Calculations on interstitial tin in NASICON-type RbSn2P3O12 (in the growth that favours it most) with r²SCAN with HSE06 band edges (remark: further charges may be stable) yield a formation energy with the Fermi level at midgap of 1.91 eV.

Calculations on a tetragonal VHfSi(101) slab (P4/nmm) (top layer a half layer of Hf, then Hf) with r²SCAN yield an E_vac − E_F of 3.43 eV.

With r²SCAN, we obtain for a hole trapped by its own lattice distortion in brownmillerite-type In2Sr2O5 (remark: no self-trapped carrier was found) a self-trapping energy of 0.00 eV.

Calculations on the (101) surface of Cs2V5O13 (I4mm) (ending in half a plane of O over 2 O and V, from the bulk band edges) with r²SCAN+U yield an E_vac − E_CBM of 5.36 eV.

With r²SCAN, we obtain for a triclinic Ag3SbF12(1-10) slab (P-1) (top layer F, then F and F) an out-of-plane displacement of outer fluorine atoms (positive away from the slab centre) of 0.00 Å.

With r²SCAN, we obtain for tetragonal TiBa3O5 (I4/mcm) an energy above hull (E_hull) of 0.0 meV atom⁻¹, a cohesion energy of 5.95 eV per atom and a theoretical density of 5.64 g cm⁻³.

With r²SCAN+U, we obtain for the (100) surface of TiWO4 (P2/m) (ending in O over 2 O and Ti2W, from the bulk band edges) an IP of 5.81 eV.

With r²SCAN, we obtain for a Na3As-type Na3P(10-10) slab (top layer a half layer of Na, then Na2P) a computed band gap energy at the crystal face of 0.98 eV.

With r²SCAN+rVV10 with HSE06 band edges, we obtain for an antimony antisite on the aluminum site in monoclinic Al2GaSb3 (Cc) (site 4a at 0.0 0.42 1.0) a zero-phonon transition energy for hole capture by the q = 0 defect of 0.83 eV, a relaxation energy E_rel (hole capture, initial charge 0) of 0.09 eV, an emission peak energy for radiative hole capture in charge state 0 of 0.74 eV and an emission FWHM at room temperature for hole capture in charge state 0 of 0.16 eV.

Calculations on germanium substituting for antimony in orthorhombic Al2Sr5Sb6 (Pnma) (site 8d at 0.17 0.56 0.17) with HSE06 (remark: further charges may be stable) yield a (0/-) defect level above the top of the valence band of 0.20 eV and a (0/-) defect level below the bottom of the conduction band of 1.10 eV.

With r²SCAN, we obtain for a rhombohedral SnP3(01-12) slab (R-3m) (top layer a half layer of Sn, then P) an out-of-plane displacement of outer tin atoms (positive away from the slab centre) of -0.26 Å.

Calculations on lanthanum substituting for calcium in trigonal Mg2CaN2 (P-3m1) (in the growth that favours it most) with r²SCAN with HSE06 band edges (remark: further charges may be stable) yield a formation energy with the Fermi level at midgap of 0.07 eV.